Relaxed structures from a DFT study of the etch step (*O)3Si(OH) + HF(g) + NH3(g) → (*O)2SiF(OH) + *OH + NH3(g) (HF breaking the Si-O back bond, with NH3 as the proton's relay) on α-cristobalite SiO2(101) with 4.9 single silanols per nm²

They can include metastable forms and reference structures, such as a clean host or a free molecule. Learned potentials proposed many of the starting structures, and made any amorphous part.

A slab (FH20NO64Si32), relaxed in r2SCAN+rVV10 with the first 40 atoms held:
118
Lattice="12.8567 0 0 -2.0524 12.6918 0 0 0 25" pbc="T T F"
H 7.08 2.814 6
H 3.353 5.987 6
H -0.375 9.16 6
H 8.755 12.333 6
H 1.73 0.184 6.474
H 10.859 3.357 6.474
H 7.132 6.53 6.474
H 3.405 9.703 6.474
O 5.86 1.102 7.332
O 2.133 4.275 7.332
O 11.262 7.448 7.332
O 7.535 10.621 7.332
Si 6.589 2.542 7.355
Si 2.862 5.715 7.355
Si -0.866 8.888 7.355
Si 8.264 12.061 7.355
Si 2.254 0.295 7.843
O 9.267 0.518 7.774
Si 11.383 3.467 7.843
O 5.539 3.691 7.774
Si 7.656 6.64 7.843
O 1.812 6.864 7.774
Si 3.929 9.813 7.843
O 10.941 10.037 7.774
O 0 2.816 7.898
O 9.129 5.989 7.898
O 5.402 9.162 7.898
O 1.675 12.335 7.898
Si 5.232 0.017 8.345
O 2.383 1.84 8.29
Si 1.505 3.19 8.345
O 11.512 5.013 8.29
Si 10.634 6.363 8.345
O 7.785 8.186 8.29
Si 6.907 9.536 8.345
O 4.058 11.358 8.29
O 7.806 2.577 8.414
O 4.078 5.75 8.414
O 0.351 8.923 8.414
O 9.481 12.096 8.414
Si 5.377 4.894 8.848
Si 9.107 1.718 8.85
O 10.406 2.678 8.865
O 6.682 5.845 8.866
Si 1.648 8.066 8.856
O 2.954 9.018 8.862
Si 10.778 11.237 8.85
O -0.773 12.192 8.864
O 5.234 0.656 9.823
O 1.551 3.845 9.816
O 10.644 6.994 9.83
O 6.949 10.168 9.825
O 8.937 1.131 10.35
O 10.563 10.667 10.342
O 5.185 4.324 10.352
O 1.444 7.509 10.357
O 0.151 2.162 11.236
Si 4.651 0.431 11.307
Si 0.906 3.593 11.267
O 9.208 5.393 11.33
Si 10.02 6.798 11.301
O 5.502 8.554 11.303
Si 6.328 9.948 11.292
O 1.884 11.683 11.4
O -0.131 4.777 11.611
O 9.025 8.014 11.647
O 5.341 11.185 11.617
O 3.62 1.623 11.662
Si -1.725 10.86 11.847
Si 9.468 1.367 11.861
Si 5.692 4.54 11.869
Si 1.958 7.688 11.886
O 3.438 7.057 12.039
O -0.258 10.209 11.957
O 10.937 0.754 12.094
O 7.152 3.887 12.112
O 9.562 2.939 12.207
O -1.583 12.427 12.22
O 5.892 0.542 12.342
O 5.812 6.095 12.272
O 2.092 9.235 12.324
Si 12.491 1.105 12.357
O 2.079 3.631 12.383
Si 8.697 4.289 12.39
O 11.21 6.789 12.393
Si 4.961 7.467 12.378
O 7.495 9.974 12.402
Si 1.234 10.609 12.439
Si 3.373 2.757 12.793
Si -0.347 5.903 12.761
O 0.942 6.874 12.846
Si 8.828 9.141 12.805
Si 5.104 12.303 12.752
O 8.427 0.631 12.872
O 4.691 3.729 12.868
O 10.111 10.118 12.852
O -0.162 1.773 13.829
O 8.786 4.805 13.926
O 5.204 8.024 13.886
O 1.182 11.174 13.937
H 4.891 8.908 14.109
H 0.719 1.682 14.216
O 3.056 2.12 14.24
H 6.013 2.908 14.162
O -0.698 5.183 14.176
O 4.815 11.596 14.176
H 7.325 1.916 14.346
H -0.359 4.292 14.315
H 9.646 5.099 14.251
O 8.652 8.486 14.27
H 1.801 11.818 14.329
H 7.781 8.137 14.479
H 3.637 1.407 14.594
H 4.047 11.975 14.656
N 6.47 2.246 14.797
H 5.776 1.406 14.966
F 4.828 0.357 15.058
H 6.709 2.718 15.663

A slab (FH20NO64Si32), relaxed in r2SCAN+rVV10 with the first 40 atoms held:
118
Lattice="12.8567 0 0 -2.0524 12.6918 0 0 0 25" pbc="T T F"
H 7.08 2.814 6
H 3.353 5.987 6
H -0.375 9.16 6
H 8.755 12.333 6
H 1.73 0.184 6.474
H 10.859 3.357 6.474
H 7.132 6.53 6.474
H 3.405 9.703 6.474
O 5.86 1.102 7.332
O 2.133 4.275 7.332
O 11.262 7.448 7.332
O 7.535 10.621 7.332
Si 6.589 2.542 7.355
Si 2.862 5.715 7.355
Si -0.866 8.888 7.355
Si 8.264 12.061 7.355
Si 2.254 0.295 7.843
O 9.267 0.518 7.774
Si 11.383 3.467 7.843
O 5.539 3.691 7.774
Si 7.656 6.64 7.843
O 1.812 6.864 7.774
Si 3.929 9.813 7.843
O 10.941 10.037 7.774
O 0 2.816 7.898
O 9.129 5.989 7.898
O 5.402 9.162 7.898
O 1.675 12.335 7.898
Si 5.232 0.017 8.345
O 2.383 1.84 8.29
Si 1.505 3.19 8.345
O 11.512 5.013 8.29
Si 10.634 6.363 8.345
O 7.785 8.186 8.29
Si 6.907 9.536 8.345
O 4.058 11.358 8.29
O 7.806 2.577 8.414
O 4.078 5.75 8.414
O 0.351 8.923 8.414
O 9.481 12.096 8.414
Si 5.373 4.894 8.845
Si 9.107 1.72 8.854
O 10.408 2.676 8.866
O 6.682 5.841 8.867
Si 1.649 8.066 8.853
O 2.954 9.02 8.862
Si 10.778 11.236 8.855
O -0.773 12.19 8.864
O 5.24 0.654 9.824
O 1.541 3.84 9.819
O 10.684 6.972 9.837
O 6.953 10.165 9.827
O 5.139 4.332 10.345
O 10.558 10.669 10.349
O 8.926 1.17 10.368
O 1.455 7.505 10.352
O 0.178 2.132 11.25
Si 4.649 0.415 11.302
Si 0.914 3.574 11.277
O 9.218 5.362 11.313
Si 10.058 6.751 11.301
O 5.525 8.513 11.281
Si 6.332 9.917 11.288
O 1.865 11.674 11.373
O -0.134 4.745 11.638
O 9.058 7.974 11.617
O 5.336 11.139 11.631
O 3.625 1.608 11.666
Si 5.681 4.519 11.85
Si 9.447 1.371 11.889
Si 1.965 7.692 11.878
Si -1.738 10.839 11.862
O 7.142 3.848 12.006
O 3.444 7.055 12.042
O -0.266 10.2 11.966
O 10.924 0.77 12.089
O 5.885 0.499 12.346
O 9.514 2.926 12.325
O 5.818 6.068 12.284
O 2.102 9.241 12.31
O -1.621 12.4 12.266
Si 12.479 1.097 12.372
O 2.099 3.622 12.378
Si 8.656 4.293 12.382
O 11.209 6.718 12.43
Si 4.972 7.445 12.372
O 7.503 9.932 12.398
Si 1.232 10.606 12.428
Si 3.38 2.741 12.798
Si -0.309 5.873 12.799
O 0.94 6.896 12.832
Si 8.828 9.081 12.779
Si 5.095 12.263 12.759
O 8.419 0.587 12.877
O 4.705 3.706 12.871
O 10.108 10.06 12.859
O -0.206 1.78 13.841
O 8.7 4.848 13.906
O 5.227 8.032 13.87
O 1.189 11.179 13.923
H 8.858 5.781 14.087
H 4.847 8.889 14.095
H 0.678 1.75 14.23
O 3.062 2.107 14.244
H 6.015 2.886 14.152
O 8.584 8.322 14.196
O 4.807 11.555 14.184
H 7.33 1.893 14.333
H -0.603 4.234 14.285
O -0.455 5.184 14.25
H 1.814 11.815 14.318
H 7.666 8.308 14.489
H 3.638 1.392 14.601
H 4.049 11.946 14.67
N 6.479 2.228 14.787
H 5.784 1.389 14.966
F 4.842 0.339 15.067
H 6.724 2.706 15.648

A slab (FH20NO64Si32), relaxed in r2SCAN+rVV10 with the first 40 atoms held:
118
Lattice="12.8567 0 0 -2.0524 12.6918 0 0 0 25" pbc="T T F"
H 7.08 2.814 6
H 3.353 5.987 6
H -0.375 9.16 6
H 8.755 12.333 6
H 1.73 0.184 6.474
H 10.859 3.357 6.474
H 7.132 6.53 6.474
H 3.405 9.703 6.474
O 5.86 1.102 7.332
O 2.133 4.275 7.332
O 11.262 7.448 7.332
O 7.535 10.621 7.332
Si 6.589 2.542 7.355
Si 2.862 5.715 7.355
Si -0.866 8.888 7.355
Si 8.264 12.061 7.355
Si 2.254 0.295 7.843
O 9.267 0.518 7.774
Si 11.383 3.467 7.843
O 5.539 3.691 7.774
Si 7.656 6.64 7.843
O 1.812 6.864 7.774
Si 3.929 9.813 7.843
O 10.941 10.037 7.774
O 0 2.816 7.898
O 9.129 5.989 7.898
O 5.402 9.162 7.898
O 1.675 12.335 7.898
Si 5.232 0.017 8.345
O 2.383 1.84 8.29
Si 1.505 3.19 8.345
O 11.512 5.013 8.29
Si 10.634 6.363 8.345
O 7.785 8.186 8.29
Si 6.907 9.536 8.345
O 4.058 11.358 8.29
O 7.806 2.577 8.414
O 4.078 5.75 8.414
O 0.351 8.923 8.414
O 9.481 12.096 8.414
Si 10.771 11.236 8.846
Si 9.109 1.72 8.851
O 10.409 2.678 8.862
Si 5.379 4.892 8.855
O 6.68 5.849 8.863
Si 1.649 8.066 8.853
O 2.953 9.019 8.866
O -0.772 12.181 8.868
O 5.238 0.63 9.831
O 1.569 3.821 9.831
O 10.69 7.013 9.817
O 6.909 10.167 9.833
O 10.478 10.657 10.321
O 8.947 1.152 10.353
O 5.202 4.329 10.36
O 1.454 7.503 10.359
O 0.224 2.073 11.228
O 9.257 5.299 11.181
Si 4.663 0.402 11.318
Si 0.949 3.518 11.286
Si 10.032 6.717 11.252
O 5.518 8.519 11.319
Si 6.312 9.935 11.312
O 1.875 11.654 11.409
O -0.115 4.686 11.635
O 8.997 7.897 11.614
O 3.624 1.586 11.664
O 5.321 11.136 11.719
O -0.299 10.128 11.791
Si 11.084 10.783 11.813
Si 9.491 1.358 11.867
Si 5.708 4.517 11.889
Si 1.937 7.66 11.893
O 10.965 0.741 12.063
O 7.19 3.916 12.096
O 3.421 7.062 12.099
O 9.595 2.924 12.257
Si 8.737 4.285 12.339
O 5.808 6.083 12.292
O -1.605 12.328 12.255
O 5.891 0.515 12.355
Si 12.518 1.042 12.353
O 2.092 3.556 12.43
O 11.196 6.705 12.376
Si 4.955 7.447 12.395
O 2.031 9.203 12.376
O 7.517 9.927 12.391
Si 1.144 10.571 12.366
O 8.483 0.582 12.849
Si 3.423 2.71 12.818
Si -0.354 5.831 12.753
O 0.92 6.827 12.841
Si 8.806 9.027 12.758
O 10.112 9.98 12.829
Si 5.124 12.327 12.806
O 4.688 3.72 12.853
O -0.127 1.717 13.823
O 8.948 5.009 13.789
O 5.062 8.094 13.9
O 0.951 11.082 13.875
H 0.757 1.627 14.202
H 9.842 4.946 14.152
O -0.707 5.135 14.184
H 5.966 8.242 14.21
O 8.465 8.306 14.178
O 3.125 2.031 14.255
H -0.355 4.251 14.333
H 8.722 7.38 14.261
O 4.822 11.721 14.272
H 1.535 11.758 14.324
H 3.724 1.359 14.631
H 4.039 12.171 14.687
H 3.818 9.713 14.832
H 2.167 9.535 14.912
F 2.552 12.464 15.205
N 2.988 9.877 15.413
H 2.844 10.926 15.523
H 3.093 9.402 16.303
